| Compound | Space group | System | Method | Remark | Result |
|---|---|---|---|---|---|
| AlB2-type YB₂ | - | - | DFT (r2SCAN) | - | D(E) averaged from about 0.2 eV below to about 0.2 eV above E_F 0.285 states/eV per atom; average Fermi velocity 6.529 10⁵ m/s |
| cubic Laves phase Rh₂Y | - | - | DFT (LDA) | - | D(E) averaged from about 0.2 eV below to about 0.2 eV above E_F 0.554 states/eV per atom |
| HfZrSe2Te2 | P-3m1 | +3% biaxial strain in the (0001) plane | rev-vdW-DF2 | - | D(E) averaged from about 0.2 eV below to about 0.2 eV above E_F 0.263 states/eV per atom; E_strain 15.41 meV/atom; direction-averaged in-plane stress σ_ip (positive for tension) 2.735 GPa |
| antifluorite Be₂Si | - | +0.5% (001) biaxial strain | DFT-PBEsol | - | D(E) averaged from about 0.2 eV below to about 0.2 eV above E_F 0.138 states/eV per atom; E_strain 0.111 meV/atom; direction-averaged in-plane stress σ_ip (positive for tension) 0.546 GPa |
| FeVO3 | R3c | - | DFT-PBEsol | doubtful | D(E) averaged from about 0.2 eV below to about 0.2 eV above E_F 0.554 states/eV per atom; spin polarization near the Fermi level -99.22 %; largest single-site spin moment (m_max) 3.591 Bohr magnetons |
| FeMnBa₂O₆ | P4/mmm | +1% (001) biaxial strain | DFT (r2SCAN) | - | D(E) averaged from about 0.2 eV below to about 0.2 eV above E_F 0.110 states/eV per atom; spin polarization near the Fermi level 77.55 %; largest single-site spin moment (m_max) 3.136 Bohr magnetons |
| NbTaC₂ | R3̄m | - | DFT (LDA) | - | D(E) averaged from about 0.2 eV below to about 0.2 eV above E_F 0.336 states/eV per atom; average Fermi velocity 7.524 10⁵ m/s |
| MoTiSe₄ | P6̄m2 | +2% [0001] uniaxial strain, lateral dimensions fixed | DFT (LDA) | doubtful | D(E) averaged from about 0.2 eV below to about 0.2 eV above E_F 0.222 states/eV per atom |